crystal & symmetry & system & theory & remark & result \\
\hline
Fr4Na3AgS4 & C2/m & - & GGA-PBEsol & - & hole eff. mass (directional harmonic avg.) 1.126 m₀; mixing energy relative to FrAgS and FrNaS in the Cmcm structure -3.364 meV per atom \\
WS2O & Cmme & - & r²SCAN & doubtful: the cell and its end members may not have kept one structure & mixing energy relative to WO3 and WS3 in the P4/nmm structure -22.48 meV per atom \\
WMo8 & I4/mmm & (101) surface, 8.9 Å film & HSE & - & work function Φ 3.8 eV \\
Ti2WTa3C6 & P-1, triclinic & neutral V_Ti center, 24-atom cell & r²SCAN & - & density of electronic states g(E) within roughly 0.4 eV on either side of the Fermi level 0.266 states/eV per atom \\
CuSrF4 & I4/mcm, tetragonal & - & TASK & - & maximum site-projected spin moment 0.760 μ_B \\
LaIrAl2 & R3m & (11-20) surface, 10.9 Å film & r²SCAN & - & average nearest-neighbor distance 2.603 Å; vertical distance between the film's topmost and bottommost nuclei 8.998 Å; minimum atomic pair distance r_min 2.479 Å \\
Mn4MoTi & F-43m, cubic & neutral V_Ti center, 24-atom cell & r²SCAN & - & avg. 1NN radial relaxation around the defect (+ outward, − inward) -0.060 Å; max. displacement of host atoms 0.138 Å \\
SrBaSi (100) surface & Pnma, orthorhombic & 12.6 Å film & r²SCAN & - & ionisation energy 1.8 eV \\
rhombohedral CuLaO3 & - & - & HSE & - & density of electronic states g(E) within roughly 0.4 eV on either side of the Fermi level 0.186 states/eV per atom \\
NiPdCo & C2/m, monoclinic & - & GGA-PBEsol & without LO-TO splitting & highest-frequency Γ mode without LO–TO splitting 292 cm⁻¹ \\
La3Si2N3O4 & I-4m2, tetragonal & neutral V_La center (12-fold site), 60-atom cell & r²SCAN & - & calculated largest Eg near the Fermi energy 1.637 eV; calculated energy gap between occupied and unoccupied states 0.000 eV \\
AgSrGe3 (100) surface & I4mm, tetragonal & 9.1 Å film & GGA-PBEsol & doubtful & density of electronic states g(E) within roughly 0.2 eV on either side of the Fermi level 0.264 states/eV per atom \\
MgRh4NiIn2 & P4/mmm & neutral Rh-on-Ni antisite, 32-atom cell & PBEsol+DMFT & - & maximum long-time d-shell magnetic moment in the paramagnetic phase 0.789 μ_B; largest equal-time local magnetic moment of any d shell 1.314 μ_B \\
Al6Ru & Cmcm, orthorhombic & - & SCAN+rVV10 & - & density of electronic states g(E) within roughly 0.4 eV on either side of the Fermi level 0.275 states/eV per atom \\
HfGeSi2O8 & Cmm2, orthorhombic & S_O center (next to 1 Ge, 1 Hf and 1 Si), 1 in 16 & r2SCAN+D3(BJ) & - & substitutional energy 4.5 eV \\
GaIn2Zr & I4/mmm, tetragonal & - & r2SCAN+SOC & - & density of electronic states g(E) within roughly 0.2 eV on either side of the Fermi level 0.278 states/eV per atom; average electron speed at the Fermi level 7.875 10⁵ m/s \\